Computed values

- Ti2CuAl3 (P3m1): WC DOS within ~0.4 eV of E_F 0.716 states/eV per atom
- Zr4TiC5 (C2/m), Na substituting for Zr (site 1 of 2), 1 in 12: r2SCAN+SOC (remark: doubtful: it includes the strain energy of another functional's geometry) substitution energy E_sub 7.15 eV
- chalcopyrite-type CuPN2, Sn_{Cu}, substituted fraction x = 1/8: SevenNet-l3i5 (machine-learned potential) substitution energy E_sub 2.68 eV
- AuCu2Zn(100) slab (I4/mmm), 3.8 Å slab: rMS-RPBEl (remark: doubtful: it includes the strain energy of another functional's geometry) surface formation energy 1.28 J/m²
- Sc2S3(010) slab (Fddd), 10.3 Å slab: HSE06 theoretical direct band gap 2.187 eV; vs expt.: bulk Sc2S3 (Fddd): band gap 2.8 eV
- CdB2 (P6/mmm): PBEsol DOS within ~0.4 eV of E_F 0.232 states/eV per atom
- Rh4LiSn7 (Imma), far pair: HSE06 DOS within ~0.4 eV of E_F 0.330 states/eV per atom
- NiCu3Al6(11-20) slab (P3m1), 8.2 Å slab: PBEsol surface formation energy 1.31 J/m²
- CrMoCN (P3m1): LDA DOS within ~0.2 eV of E_F 0.396 states/eV per atom
- TaRh2Ni (I4/mmm), neutral Ta vacancy, 32-atom cell, from the pure elements: PBEsol defect formation energy 4.19 eV
- KF(110) slab (Pm-3m), 6.7 Å slab: PET-MAD-S 1.6 (machine-learned potential) surface formation energy 0.39 J/m²
- CaMgGe(001) slab (Pnma), 16.6 Å slab: WC electron affinity (EA) 2.46 eV